First-principles data

Task: estimate the r2SCAN result for Ta migration by the interstitial mechanism in BN (F-43m) (path: the lowest for long-range travel, charge +2) (remark: not checked against measurements).
Answer: activation barrier for hopping 2.39 eV, activation volume for migration (positive when the barrier increases with pressure) 1.4 Å3, dE_m/dε for in-plane biaxial strain, (001) plane (ε > 0 in tension, min. over orientations) -91 meV/%, highest slope of migration energy vs. tensile biaxial strain in the (001) plane among hop orientations -9 meV/%, smallest signed change in migration barrier per unit tensile strain over all orientations, uniaxial stress along [110] -167 meV/% and (∂E$_{m}$/∂ε)_max over orientations, uniaxial stress along [110], tension positive 101 meV/%

Task: estimate the PBEsol result for diffusion of the interstitial N along the coincidence interface of tetragonal MoSi2(110) with N-terminated wurtzite AlN(000-1) (4:9 heterointerface supercell, azimuthal angle 0.1°, misfit strain of -2.8% and -3.1% accommodated in AlN) (remark: the same calculation in r2SCAN missed its lab check; an idealized interface).
Answer: migration energy barrier in the [-111] direction 1.24 eV, migration barrier in the plane, perpendicular to [-111] 1.24 eV, migration barrier along the easiest direction, referenced to bulk 0.30 eV and migration barrier in the easiest direction minus the bulk's, plus the segregation energy -3.20 eV